DFT results

With optB88-vdW, we obtain for a two-dimensional structure of InAl<sub>2</sub>GaSe<sub>6</sub> a m<sub>e</sub>* of 0.39 m0.

With r2SCAN meta-GGA, we obtain for Ni<sub>3</sub>Sn<sub>2</sub>Bi<sub>2</sub> (C2/m, #12) (+1.5% (001) biaxial strain) a distance from tin to the furthest atom in its first coordination sphere of 2.821 Å and an ε<sub>⊥</sub> (normal to the (001) plane) of -1.502 %.